Simulation summary

Calculations on an In atom (bonded to 6 O; 3.35 Å from the defect) at interstitial H (charge -1; as a hydroxyl; nearest metals Ga at 2.3 Å, Ga at 2.8 Å, In at 3.3 Å, In at 3.3 Å and In at 3.6 Å) in a-InGaZnO₄ model prepared by cooling at 270 K/ps with r²SCAN (remark: such values missed their lab check, which had only other elements; a learned potential made the glass; metals trap two of the electrons, and in HSE06 such forms are almost never as stable as charge +1) yield a quadrupole coupling C_Q of ¹¹⁵In of -183 MHz and a field-gradient asymmetry η of 0.75.

Calculations on an In atom (bonded to 5 O at 2.07 to 2.26 Å) in amorphous In-Ga-Zn oxide (In:Ga:Zn = 4:1:1) (defect-free, quenched sample 4) with r2SCAN with semicore states (remark: such values missed their lab check, which had only other elements; a learned potential made the glass) yield a quadrupole coupling C_Q of ¹¹⁵In of -206 MHz.